| crystal | symmetry | theory | result |
|---|---|---|---|
| C9H9ClN2O2 | No. 2 | r2SCAN+rVV10 | electrons per atom (filled shells, N 2p) 3.2; band centre from the valence band top (filled shells, N 2p) -4.33 eV; electrons per atom (filled shells, Cl 3p) 5.0; band centre from the valence band top (filled shells, Cl 3p) -3.58 eV |
| AlZn2Y | No. 63 | r2SCAN | states at the Fermi level 0.48 per eV per atom |
| In4Cs2O7 | No. 162 | r2SCAN | electrons per atom (filled shells, O 2p) 5.0; band centre from the valence band top (filled shells, O 2p) -1.36 eV |
| Ga3Rh8Mn4Ge | No. 166 | r2SCAN | field gradient Vzz (Ge) -0.72 ×10²¹ V/m²; field gradient's asymmetry (Ge) 0.00; quadrupole coupling size (Ge) 3.39 MHz; highest NQR line (Ge) 0.565 MHz |